Computed values

With harmonic phonons (r2SCAN+U, with PBEsol+U's Born charges), we obtain for TiCoPr2O6 (P2_1/c, #14) a lowest optical phonon frequency at Γ from r2SCAN+U (negative if imaginary) of 88 cm-1, a ⟨ω_ph⟩ (r2SCAN+U) of 321 cm-1, a zero-point vibrational energy (ZPVE) calculated with r2SCAN+U of 59.7 meV/atom and a top of the r²SCAN+U phonon spectrum of 697 cm-1. Calculations on AuCa2O3 (C2/m, #12) with r2SCAN yield a calculated Kane energy parameter of the lowest vertical band-to-band transition of 1.94 eV. Calculations on ReTiSrNaO6 (P4mm, #99) with r2SCAN (remark: the magnetic order is undecided) yield a total magnetic moment per atom of 0.00 μB/atom. Calculations on GeVO3 (R-3, #148) (temperature: 300) with r2SCAN+U yield a four-phonon contribution to the total scattering rate of heat-carrying phonons at 300 K (BTE, r2SCAN+U) of 1.8 %, a Λ_50 (r2SCAN+U phonon BTE, 300 K) of 89.1 nm and an enhancement of lattice thermal conductivity by isotopic purification at 300 K (r2SCAN+U) of 1.6 %. Calculations on CdMgSb4 (F222, #22) (temperature: 300) with Boltzmann equation in r2SCAN+rVV10 yield a r2SCAN BTE lattice thermal conductivity at 300 K, averaged over x, y and z of 2.38 W m⁻¹ K⁻¹, a smallest principal value of the lattice thermal conductivity tensor at 300 K from the Boltzmann transport equation with r²SCAN of 1.68 W m⁻¹ K⁻¹, a r2SCAN Boltzmann-transport lattice thermal conductivity anisotropy (highest/lowest direction) at 300 K of 1.74, a r2SCAN Boltzmann-equation mean phonon linewidth relative to frequency at 300 K of 1.54 % and a proportion of κ_L due to wave-like phonon tunnelling at 300 K (Boltzmann equation, r2SCAN) of 2.27 %. Calculations on PbBaSi2O6 (Cmcm, #63) with r2SCAN yield a formation energy per atom of -2.82 eV/atom. Calculations on Mo2Fe2LaSr3O12 (P-4, #81) with r2SCAN yield a total magnetic moment per atom of 0.35 μB/atom. With r2SCAN, we obtain for MoV4TiSi2 (P-4m2, #115) (remark: the magnetic order is undecided) a maximum local magnetic moment of 0.23 μ_B, a magnetization of 0.15 T, a magnitude of the spin polarisation P at the Fermi energy of 15 % and a magnetic energy difference ΔE = E_other − E_FM (lowest-energy other order) of 0.0 meV per magnetic atom.